Simulation summary

Q: What does DFT-PBEsol give for VFe2Pd6 [No. 69] (-2% strain applied along the [001] axis) (remark: doubtful)?
A: The magnetization M is 0.59 μ_B/atom.

Q: What does DFT-PBEsol give for MnCrF5 [No. 15]?
A: The magnetization M is 1.14 μ_B/atom.